{"formula": "amorphous 2:1:3 indium-gallium-zinc oxide", "case": "O atom (bonded to 4 Zn; 3.25 Å from the defect) at an O vacancy (charge 0; the missing O was bonded to 1 Ga and 3 Zn; nearest metals Ga at 1.6 Å, Zn at 1.7 Å, Zn at 1.9 Å, Zn at 2.4 Å and Zn at 3.4 Å)", "xc": "HSE06 on r2SCAN geometries", "remark": "such values missed their lab check; a learned potential made the glass", "nuclear quadrupole coupling constant C_Q of ¹⁷O [MHz]": 3.68}
{"formula": "amorphous In-Ga-Zn oxide (In:Ga:Zn = 3:2:1)", "case": "O atom (bonded to 1 In and 2 Ga at 1.89 to 2.08 Å), defect-free, quenched sample 6", "xc": "r2SCAN with semicore states", "remark": "such values missed their lab check; a learned potential made the glass", "nuclear quadrupole coupling constant C_Q of ¹⁷O [MHz]": 5.38}
{"formula": "a-Ga-Zn-O (cation ratio Ga:Zn = 1:1)", "case": "O atom (of a hydroxyl; neighbours Ga at 2.05 Å (which has 3 O), Zn at 2.08 Å (4 O), Ga at 2.15 Å (5 O); H at 0.967 Å; 0.97 Å from the defect) at interstitial H (charge -1; as a hydroxyl; nearest metals Ga at 2.5 Å, Ga at 2.6 Å, Zn at 2.6 Å, Zn at 2.9 Å and Zn at 3.4 Å)", "xc": "HSE06 on r2SCAN geometries", "remark": "such values missed their lab check; a learned potential made the glass; metals trap two of the electrons; includes a lasting rearrangement of the glass", "nuclear quadrupole coupling constant C_Q of ¹⁷O [MHz]": -6.63, "asymmetry η_Q of the quadrupole coupling tensor": 0.22}
{"formula": "a-In-Ga-O (cation ratio In:Ga = 2:1)", "case": "O atom (bonded to 4 In at 2.16 to 2.31 Å), quenched, defect-free, sample ID 3", "xc": "r2SCAN with semicore states", "remark": "such values missed their lab check; a learned potential made the glass", "nuclear quadrupole coupling constant C_Q of ¹⁷O [MHz]": -2.49}
{"formula": "amorphous In-Ga oxide (In:Ga = 1:2)", "case": "O atom (bonded to 3 Ga; 2.89 Å from the defect) at an O vacancy (charge +2; the missing O was bonded to 3 Ga; nearest metals Ga at 2.1 Å, Ga at 2.4 Å, Ga at 2.5 Å, In at 3.2 Å and Ga at 3.3 Å)", "xc": "HSE06 on r2SCAN geometries", "remark": "such values missed their lab check; a learned potential made the glass", "nuclear quadrupole coupling constant C_Q of ¹⁷O [MHz]": 6.32}
{"formula": "amorphous In2O3", "case": "O atom (bonded to 3 In at 2.09 to 2.19 Å), defect-free, quenched sample 5", "xc": "LAK on r2SCAN geometries", "remark": "such values missed their lab check; a learned potential made the glass", "nuclear quadrupole coupling constant C_Q of ¹⁷O [MHz]": 4.40}
{"formula": "amorphous 2:1:2 indium-gallium-zinc oxide", "case": "O atom (bonded to 2 In and 1 Ga; 3.08 Å from the defect) at an O vacancy holding two H (charge 0; as two H on metals; the missing O was bonded to 1 In, 1 Ga and 1 Zn; nearest metals Ga at 1.7 Å, Zn at 2.1 Å, In at 2.2 Å, Zn at 3.4 Å and Ga at 3.5 Å)", "xc": "DFT-r2SCAN", "remark": "such values missed their lab check; a learned potential made the glass", "nuclear quadrupole coupling constant C_Q of ¹⁷O [MHz]": 4.36, "asymmetry η_Q of the quadrupole coupling tensor": 0.17}
{"formula": "glassy Ga2O3", "case": "O atom (bonded to 4 Ga; to 3 Ga without the defect; 1.74 Å from the defect) at an O vacancy (charge +2; the missing O was bonded to 3 Ga; nearest metals Ga at 1.8 Å, Ga at 2.1 Å, Ga at 2.4 Å, Ga at 2.8 Å and Ga at 3.3 Å)", "xc": "LAK on r2SCAN geometries", "remark": "such values missed their lab check; a learned potential made the glass; the structure isn't a minimum in HSE06; includes a lasting rearrangement of the glass", "nuclear quadrupole coupling constant C_Q of ¹⁷O [MHz]": 3.18}
{"formula": "a-In-Ga-O (cation ratio In:Ga = 1:5)", "case": "O atom (bonded to 1 In and 2 Ga; 2.67 Å from the defect) at an O vacancy holding one H (charge +1; as H on metal; the missing O was bonded to 3 Ga; nearest metals Ga at 1.8 Å, Ga at 1.9 Å, Ga at 2.2 Å, Ga at 3.6 Å and Ga at 3.8 Å)", "xc": "DFT-r2SCAN", "remark": "such values missed their lab check; a learned potential made the glass", "nuclear quadrupole coupling constant C_Q of ¹⁷O [MHz]": -5.65, "asymmetry η_Q of the quadrupole coupling tensor": 0.72}
{"formula": "a-Ga-Zn-O (cation ratio Ga:Zn = 1:2)", "case": "O atom (bonded to 2 Ga and 2 Zn at 1.90 to 2.05 Å), quenched, defect-free, sample ID 6", "xc": "LAK on r2SCAN geometries", "remark": "such values missed their lab check; a learned potential made the glass", "nuclear quadrupole coupling constant C_Q of ¹⁷O [MHz]": 2.64}
{"formula": "a-Ga-Zn-O (cation ratio Ga:Zn = 5:1)", "case": "O atom (bonded to 3 Ga; 2.78 Å from the defect) at an O vacancy with one H 2.2 Å away (charge -1; as H on metal; the missing O was bonded to 2 Ga and 1 Zn; the metals nearest to the vacant site are Ga at 1.6 Å, Ga at 1.7 Å, Zn at 2.4 Å, Ga at 3.0 Å and Ga at 3.1 Å)", "xc": "DFT-r2SCAN", "remark": "such values missed their lab check; a learned potential made the glass; metals trap two of the electrons", "nuclear quadrupole coupling constant C_Q of ¹⁷O [MHz]": 6.05, "asymmetry η_Q of the quadrupole coupling tensor": 0.36}
{"formula": "amorphous 1:4:1 indium-gallium-zinc oxide", "case": "O atom (bonded to 2 Ga and 1 Zn; 3.06 Å from the defect) at an O vacancy (charge +2; the missing O was bonded to 1 In, 2 Ga and 1 Zn; nearest metals In at 2.4 Å, Ga at 2.5 Å, Zn at 2.7 Å, Ga at 2.8 Å and Zn at 3.2 Å)", "xc": "DFT-r2SCAN", "remark": "such values missed their lab check; a learned potential made the glass; includes a lasting rearrangement of the glass", "nuclear quadrupole coupling constant C_Q of ¹⁷O [MHz]": 5.37, "asymmetry η_Q of the quadrupole coupling tensor": 0.53}
{"formula": "amorphous In-Ga-Zn oxide (In:Ga:Zn = 5:1:3)", "case": "O atom (bonded to 2 In and 1 Zn at 1.91 to 2.02 Å), defect-free, quenched sample 5", "xc": "r2SCAN with semicore states", "remark": "such values missed their lab check; a learned potential made the glass", "nuclear quadrupole coupling constant C_Q of ¹⁷O [MHz]": 5.70}
{"formula": "a-In-Zn-O (cation ratio In:Zn = 1:3)", "case": "O atom (bonded to 1 In and 3 Zn at 1.94 to 2.10 Å), quenched, defect-free, sample ID 5", "xc": "r2SCAN with semicore states", "remark": "such values missed their lab check; a learned potential made the glass", "nuclear quadrupole coupling constant C_Q of ¹⁷O [MHz]": 1.19}
{"formula": "amorphous 10:1:1 indium-gallium-zinc oxide", "case": "O atom (bonded to 4 In; 3.58 Å from the defect) at an O vacancy with one H 3.3 Å away (charge -1; as H on metal; the missing O was bonded to 2 Ga and 1 Zn; the metals nearest to the vacant site are Ga at 1.6 Å, In at 2.0 Å, Ga at 2.2 Å, Zn at 3.3 Å and In at 3.7 Å)", "xc": "LAK on r2SCAN geometries", "remark": "such values missed their lab check; a learned potential made the glass; it may ionize in a larger cell; metals trap two of the electrons, and in HSE06 such forms are almost never as stable as charge +1; includes a lasting rearrangement of the glass", "nuclear quadrupole coupling constant C_Q of ¹⁷O [MHz]": -1.83}
{"formula": "amorphous In-Zn oxide (In:Zn = 5:1)", "case": "O atom (bonded to 3 In and 1 Zn; 3.86 Å from the defect) at an O vacancy holding one H (charge -1; as H on metal; the missing O was bonded to 4 In; nearest metals In at 1.7 Å, In at 2.4 Å, In at 2.4 Å, In at 2.8 Å and Zn at 3.4 Å)", "xc": "HSE06 on r2SCAN geometries", "remark": "such values missed their lab check; a learned potential made the glass; metals trap two of the electrons, and in HSE06 such forms are almost never as stable as charge +1", "nuclear quadrupole coupling constant C_Q of ¹⁷O [MHz]": -1.09}